Calculated properties

crystal; system; functional; remark; result
an N dangling bond (backed by two Si) with S in place of the N near the interface of Si3N4 on the polar faces of GaN; 2.5 Å into the amorphous Si3N4 from interface 2, the N face, (000-1), of GaN against Si3N4; HSE06; "one site in one model; this method missed its lab check"; ε(+2/0) − E_VBM, GaN 1.46 eV
Ga vacancy near the GaN(1-100)/SiO2 interface; 4.3 Å into the GaN from interface 2, at a site bonded to 4 N; TASK; "one site in one model; the same calculation in HSE06 missed its lab check"; "ε(0/-1) − E_VBM, GaN 0.83 eV; ε(-1/-2) − E_VBM, GaN 1.36 eV; ε(-2/-3) − E_VBM, GaN 1.91 eV"